GaN, N-on-Ga antisite defect (N_Ga), charge -2, spin 1, about C1 symmetry, nucleus: Ga with 4 N at 1.84 to 2.01 Å, 2.79 Å from the atom with the most spin / DD-PBE0 on HSE06 geometries (remark: the state is in doubt; the ground state is unsure; the isotropic part lacks core polarization) / isotropic ⁶⁹Ga hyperfine coupling a: -10.7 MHz / axial ⁶⁹Ga hyperfine coupling b (A∥ = a + 2b): 0.69 MHz